Computed values

VNb2 (space group I4/mmm) by LDA => mean density of states in a window of roughly ±0.2 eV centred on EF 1.589 states/eV per atom, mean Fermi speed 3.854 10⁵ m/s
LiGaSTe (space group Cc) by vdW-DF3-opt1 => ΔEf -0.8 eV per atom